Computed values

When the elementary step TaF₅* → TaF₄* + F* on the Al termination of Al₃Ta(110) at 17.2 nm⁻² H precoverage (1.4 nm² of surface per periodic cell) is calculated with rev-vdW-DF2 (remark: this method missed its lab check on clean surfaces' barriers; the surface itself rearranges; the search may have missed a lower arrangement of the layer; may include a further rebuilding of the surface; it binds differently on the clean surface), the coverage-induced shift of the transition-state energy from its clean-surface value, both relative to the gas phase is 1.39 eV.

We ran PBEsol on r2SCAN geometries on a Pt_Si center in orthorhombic RhSi in Pnma, #62 (remark: not checked against measurements) and found that its Pt impurity formation energy, referenced to bulk Pt and bulk Si is 3.17 eV.

We ran PBEsol on HSE06 geometries on a Sc_Si center in β-Si₃N₄ in P6₃/m, #176 (charge 0, spin 1/2, about Cs symmetry, nucleus: Si with 4 N at 1.71 to 1.74 Å, 1.74 Å from the atom with the most spin, the lower in isotropic coupling's size of 2 such) (remark: the isotropic part lacks core polarization) and found that its isotropic part of the ²⁹Si hyperfine tensor is 14.6 MHz and its ²⁹Si anisotropic HFCC A_aniso (A∥ = A_iso + 2A_aniso) is 0.34 MHz.

We ran hybrid DFT (HSE06) on a C_Te center in rhombohedral Bi₂Te₃ in R3̄m, #166 (Wyckoff position 6c, coordinated by 3 Bi and 2 Te at 3.36 Å on average) (remark: spin-orbit coupling matters here, and is left out; may be too deep; this method missed its lab check) and found that its (1+/1-) transition level above the valence band is 0.19 eV and its (1+/1-) transition level below the conduction band is 0.67 eV.

We ran DFT (r2SCAN) on an In atom (bonded to 6 O; 3.87 Å from the defect) at an O vacancy with one H 2.3 Å away (charge -1; as H on metal; the missing O was bonded to 2 In and 1 Ga; the metals nearest to the vacant site are Ga at 1.4 Å, In at 1.8 Å, In at 2.2 Å, Ga at 3.3 Å and Zn at 3.5 Å) in amorphous InGaZnO4 (cooled at 3 K/ps) (remark: not checked against measurements; a learned potential made the glass; metals trap two of the electrons, and in HSE06 such forms are almost never as stable as charge +1; without the cell's charged background, about 0.2 eV higher per unit of positive charge; with the core hole its sign may differ) and found that its In 1s binding energy shift in the initial-state approximation, relative to the In mean in the pristine film is 0.17 eV and its initial-state indium 1s core-electron binding energy minus that of the same atom without the defect is -0.08 eV.

When a Si atom (in H3NSi3; bonded to H, N and Si, and to 3 Ta of the surface; one of 2 alike) of reacted trisilylamine (split into H3NSi3 (on Ta) and 6 × H (on Ta)) on bare Ta(110) (coverage 0.81 per nm²) is calculated with r2SCAN ΔSCF on r2SCAN+rVV10 geometries (remark: not checked against measurements; other products may be lower), the vacuum-referenced Si 2p3/2 BE shift (adsorbate-free substrate's work function added) from the gas-phase SiH₃(NSi₂H₆) value for Si with bonds to 3 H and N is -2.56 eV, the initial-state part of the Si 2p3/2 shift (relative to Si bonded to 3 H and N in gaseous SiH3(NSi2H6), after adding the adsorbate-free surface's work function) is 0.84 eV and the final-state (screening) part of the Si 2p3/2 shift (relative to Si bonded to 3 H and N in gaseous SiH3(NSi2H6), after adding the adsorbate-free surface's work function) is -3.40 eV.

We ran LAK on r2SCAN geometries on an In atom (bonded to 5 O; 3.50 Å from the defect) at an O vacancy holding two H (charge +2; as one H on metal and a hydroxyl; the missing O was bonded to 2 In and 1 Ga; nearest metals Ga at 1.9 Å, In at 2.3 Å, In at 2.4 Å, In at 3.4 Å and Ga at 3.5 Å) in amorphous ternary oxide containing indium and gallium in a mole ratio of 1 to 2 (remark: such values missed their lab check, which had only other elements; a learned potential made the glass; includes a lasting rearrangement of the glass) and found that its ¹¹⁵In NMR quadrupolar coupling parameter C_Q is 68 MHz.

When a Zn atom (bonded to 4 O; to 5 O without the defect; 2.74 Å from the defect) at an O vacancy holding one H (charge +1; as H on metal; the missing O was bonded to 2 Ga and 2 Zn; nearest metals Ga at 1.8 Å, Ga at 1.9 Å, Zn at 2.5 Å, Zn at 2.7 Å and Zn at 3.3 Å) in amorphous multicomponent oxide with In, Ga and Zn cations in a mole ratio of 1:1:4 is calculated with HSE06 on r2SCAN geometries (remark: such values missed their lab check; a learned potential made the glass; includes a lasting rearrangement of the glass), the electric quadrupole interaction constant C_Q(⁶⁷Zn) is 21.1 MHz.